[HSE06 hybrid DFT] interstitial C near the interface of SiO2 on the polar faces of 4H-SiC, 0.7 Å into the 4H-SiC from interface 2, the C face, (000-1), of 4H-SiC against SiO2, bonded to 1 C + 3 Si at charge +2, bonded to 1 C + 1 H + 2 Si at charge -2 (remark: one site in one model; this method missed its lab check): (+2/+1) charge transition level above the VBM of 4H-SiC = 0.54 eV, depth of the +2/+1 charge transition level below the conduction band edge of 4H-SiC = 2.60 eV, +2/+1 trap level above the valence band edge of amorphous SiO2 = 2.89 eV, (+2/+1) charge transition level below the CBM of amorphous SiO2 = 4.58 eV, (+1/0) charge transition level above the VBM of 4H-SiC = 1.18 eV, depth of the +1/0 charge transition level below the conduction band edge of 4H-SiC = 1.95 eV